Pb3CdSeTe3 (Cm), (010) surface, 11.0 Å film / r2SCAN+SOC (remark: doubtful: it includes the strain energy of another functional's geometry) / γ<sub>surf</sub>: 0.32 J/m^2
tetragonal MgFr<sub>2</sub>F<sub>4</sub> (I4/mmm, tetragonal), (100) face, t<sub>film</sub> = 6.3 Å / r2SCAN+SOC (remark: doubtful: it includes the strain energy of another functional's geometry) / γ<sub>surf</sub>: 0.39 J/m^2
chalcopyrite ZnSiSb<sub>2</sub>, (110) face, t<sub>film</sub> = 8.5 Å / r2SCAN+D4 / γ<sub>surf</sub>: 0.72 J/m^2
rhombohedral TiCrSiN (R3m, rhombohedral), (11-20) face, t<sub>film</sub> = 8.7 Å / GAM (remark: doubtful: it includes the strain energy of another functional's geometry) / γ<sub>surf</sub>: 1.70 J/m^2